First-principles data

hybrid DFT (HSE06) predicts that RbCrVCl₆ (space group P-31c) (+1.5% biaxial strain in the (0001) plane) has an ε⊥ (normal to the (0001) plane) of -1.617 %. DFT (r2SCAN) predicts that Ba₃As₂S₈ (space group P-3m1) (+1.5% biaxial strain in the (0001) plane) has an ε⊥ (normal to the (0001) plane) of -0.460 %. hybrid DFT (HSE06) gives CdCN2 (space group R-3m) (-1.6% biaxial strain in the (0001) plane) an ε⊥ (normal to the (0001) plane) of 0.954 %. DFT (r2SCAN) gives TiW₂CrN₄ (space group P3m1) (-3.6% biaxial strain in the (0001) plane) an ε⊥ (normal to the (0001) plane) of 1.709 %.